Mg5Ru4In (P4/mmm, no. 123) by PBEsol => formation energy from the elements 0.21 eV atom⁻¹
Nb3Se2Te4 (P-6m2) by vdW-DF3-opt2 => formation energy from the elements -0.54 eV atom⁻¹
Cu2CdSnSe3Te (Aem2, no. 39) by PET-OMAD-S (machine-learned potential) => formation energy from the elements -0.29 eV atom⁻¹
MgHg8 (I4/mmm, no. 139) by PET-OMAD-S (machine-learned potential) (remark: doubtful: it relaxed to a cell whose proportions differ from the given one's by over 8%) => formation energy from the elements -0.06 eV atom⁻¹
KAg3HgC6N6 (P312, no. 149) by r2SCAN (remark: doubtful: it relaxed to a cell whose proportions differ from the given one's by over 8%) => formation energy from the elements 0.29 eV atom⁻¹
RuCoPtAl (F-43m, no. 216) by RPA@PBEsol (remark: doubtful: it includes the strain energy of another functional's geometry) => formation energy from the elements -0.13 eV atom⁻¹
ZrNbAg6 (Amm2, no. 38) by HSE06 (remark: doubtful: it includes the strain energy of another functional's geometry) => formation energy from the elements 0.25 eV atom⁻¹
K2ZrF4Br2 (I4/mmm, no. 139) by PBEsol => formation energy from the elements -2.88 eV atom⁻¹
MoSeTe (C2/m, no. 12) by rVV10 => formation energy from the elements -0.19 eV atom⁻¹
ordered Ba0.5Sr0.5O (P4/mmm, no. 123) by MACE-MPA-0 (machine-learned potential) => formation energy from the elements -2.68 eV atom⁻¹
HfV2N (P4/nmm, no. 129) by PET-OMat-S (machine-learned potential) => formation energy from the elements -0.91 eV atom⁻¹
CrAs2 (Pa-3, no. 205) by PBEsol => formation energy from the elements 0.11 eV atom⁻¹
Ni5Si2 (C2/c, no. 15) by PBEsol (remark: doubtful: it relaxed to a cell whose proportions differ from the given one's by over 8%) => formation energy from the elements -0.52 eV atom⁻¹; vs measured: Ni5Si2 (P321): formation enthalpy = -302 kJ/mol (298 K)
Hf2Au2Al3Ga (Fmmm, no. 69) by OFR2 (remark: doubtful: it includes the strain energy of another functional's geometry) => formation energy from the elements -0.49 eV atom⁻¹
GaAlPSb (P-4m2, no. 115) by PET-OMAD-S (machine-learned potential) => formation energy from the elements -0.24 eV atom⁻¹
In2Au2Sn3 (I4/mmm) by PBEsol => formation energy from the elements -0.06 eV atom⁻¹
ordered Mg0.8Zn0.2S (R3m, no. 160) by r2SCAN => formation energy from the elements -1.51 eV atom⁻¹
Co2WAl3 (P-4m2, no. 115) by MACE-MPA-0 (machine-learned potential) => formation energy from the elements -0.18 eV atom⁻¹
ordered Mg0.25Zn0.75Co (P4/mmm, no. 123) by r2SCAN+rVV10 (remark: doubtful: it includes the strain energy of another functional's geometry) => formation energy from the elements 0.05 eV atom⁻¹
ordered MoS1.75Te0.25 (P3m1, no. 156) by LDA (remark: doubtful: it includes the strain energy of another functional's geometry) => formation energy from the elements -0.92 eV atom⁻¹
Hf4Si2CN (P-3m1, no. 164) by optB86b-vdW => formation energy from the elements -1.05 eV atom⁻¹
La3Ag2NiSn3 (P-62m, no. 189) by PBEsol => formation energy from the elements -0.59 eV atom⁻¹
NbRuAl (Amm2, no. 38) by PBEsol => formation energy from the elements -0.34 eV atom⁻¹
Tm2PdPtP2 (P-4m2) by r2SCAN => formation energy from the elements -1.07 eV atom⁻¹